Simulation summary

We ran r²SCAN+rVV10 on h-boron nitride [P63/mmc, No. 194] and found that its calculated energy gap is 4.72 eV. Experimentally, it has a band gap of 6.4 eV (hexagonal, approximate).
When SnTi2MgO6 [P-3, No. 147] is calculated with r²SCAN+rVV10, the bulk elastic modulus is 63 GPa.
We ran r2SCAN on ZrSb [P63/mmc, No. 194] and found that its net magnetic moment μ is 0.00 μB/atom.
When WFeMn2O6 [R3, No. 146] is calculated with r2SCAN, the heat of formation is -1.98 eV per atom.
When InPd3Ba2 [R-3m, No. 166] is calculated with r2SCAN, the density is 8.28 g/cc, the energy above the convex hull of competing phases is 74 meV/atom, the cohesion energy is 3.72 eV per atom and the N(E_F) is 0.64 per eV per atom.
When Cu2CsIBr2 [Pm, No. 6] is calculated with r²SCAN+rVV10, the cell volume per atom is 29.8 Å³ per atom.
When PdCu2TlO4 [I4/mmm, No. 139] is calculated with HSE06+D3, the cell volume per atom is 12.6 Å³ per atom.
When CdSbO3 [R3, No. 146] is calculated with r²SCAN+D4, the net magnetic moment μ is 0.00 μB/atom.